DFT results

With r²SCAN+SOC, we obtain for BaK2MnO8V2 in No. 164 a calculated band gap of 2.20 eV.

Calculations on VW2AlC2 in P63/mmc with PET-OMat-S (machine-learned potential) yield a shear modulus (Hill average) of 122.8 GPa, a Young's modulus (Hill average) of 315.1 GPa, an elastic constant C11 of 409.6 GPa, an elastic constant C12 of 152.8 GPa, an elastic constant C13 of 170.6 GPa and an elastic constant C33 of 369.9 GPa.